First-principles data

θ-Al2O3 (space group #12), vacancy–N complex (VAl–NO), charge 0, spin 1, on the Al site with 4 O at a mean 1.77 Å and the O site with 3 Al at a mean 1.83 Å, about Cs symmetry, nucleus: O with 3 Al at 1.76 to 1.89 Å, 2.35 Å from the atom with the most spin, mean of 2 alike by PBEsol on HSE06 geometries => isotropic ¹⁷O hyperfine coupling a -12.2 MHz, axial ¹⁷O hyperfine coupling b (A∥ = a + 2b) -5.54 MHz, quadrupole coupling eQVzz/h of ¹⁷O 2.65 MHz, net spin on the atom (in its Voronoi cell) 0.071 electrons
monoclinic HfO2 (space group #14), W–Mg complex (WHf–MgHf), charge -2, spin 1, about C1 symmetry, nucleus: O with 1 Hf at 1.99 Å, 1 W at 2.00 Å and 1 Mg at 2.03 Å, 2.0 Å from the atom with the most spin by PBEsol on HSE06 geometries => isotropic ¹⁷O hyperfine coupling a -0.09 MHz, axial ¹⁷O hyperfine coupling b (A∥ = a + 2b) -2.05 MHz, quadrupole coupling eQVzz/h of ¹⁷O -2.25 MHz, net spin on the atom (in its Voronoi cell) 0.053 electrons